formula; case; functional; remark; result
6.25 cat.% Gd + 3.12 cat.% Ce co-doped tetragonal HfO2 (P42/nmc) with compensating O vacancies on 1.56% of O sites; zero stress, one Hf29Gd2CeO63 special quasirandom structure (SQS); LDA; "not checked against measurements; the cell is held, and may deform if free"; mean optical permittivity 5.25
amorphous InGaZnO4; "Ga atom (bonded to 5 O; 3.37 Å from the defect) at interstitial H (charge -1; as a hydroxyl; nearest metals Zn at 2.4 Å, Ga at 2.7 Å, In at 2.8 Å, In at 2.9 Å and Zn at 3.3 Å)"; r2SCAN; "not checked against measurements; a learned potential made the glass; metals trap two of the electrons, and in HSE06 such forms are almost never as stable as charge +1; includes a lasting rearrangement of the glass; without the cell's charged background, about 0.2 eV higher per unit of positive charge; with the core hole its sign may differ"; "initial-state Ga 1s binding-energy shift (relative to its element's mean in the defect-free film) 0.16 eV; initial-state Ga 1s binding-energy shift (relative to the same atom without the defect) -0.10 eV"